DFT-r2SCAN predicts that VRu3Te6 (R-3) has a Debye temperature from elastic wave velocities of 296.4 K.

HISS predicts that WRu4Al3 (I4/mmm) has a D(E) averaged from about 0.2 eV below to about 0.2 eV above E_F of 0.197 states/eV per atom.

BEEF-vdW predicts that a (110) slab of Ag7In3 (C2/m) (8.1 Å film) has a calculated E_g of 0.0 eV.

DFT-r2SCAN predicts that YAgSSe (P21) has a bulk modulus B of 65 GPa.

DFT-r2SCAN predicts that the (100) surface of ZrNi5B2 (Immm) (6.7 Å film) has a γ_surf of 2.6 J m-2.

DFT-HSE06 gives the (100) surface of CaRuP (P4/nmm) (12.1 Å film) (remark: doubtful: it includes the strain energy of another functional's geometry) a γ_surf of 1.2 J m-2.

r2SCAN+D3(BJ)-ATM predicts that a (111) slab of pyrite-type RhO2 (8.3 Å film) has a calculated E_g of 0.0 eV.

HSE06+D3(BJ) gives a 2D form of InGaSe3 (P21/m) (2 layers) an ionization potential (IP) of 6.6 eV.

HISS predicts that PdCuSn2 (P-3m1) has a D(E) averaged from about 0.4 eV below to about 0.4 eV above E_F of 0.265 states/eV per atom.

r2SCAN+rVV10 gives the (110) surface of Al2GeSe (I-42d) (10.1 Å film) an electron affinity (EA) of 4.5 eV.

HLE17 gives a (010) slab of Rb2HOBr (P21/m) (11.0 Å film) a calculated E_g of 4.2 eV.

DFT-r2SCAN predicts that TaW2Ga4 (C2/m) has a D(E) averaged from about 0.4 eV below to about 0.4 eV above E_F of 0.435 states/eV per atom.